Computed values

Na2O in Fm-3m / WC / m_e*: 0.32 m₀